[r²SCAN] baddeleyite-type HfO2, Ti_Hf–N_i pair, charge +3, atom: O with 1 N at 1.44 Å and 3 Hf at 2.32 to 2.34 Å, 1.4 Å from the defect: Bader charge of O (ground state) = -0.88 e, change in the Bader charge of O (from the perfect crystal) = 0.47 e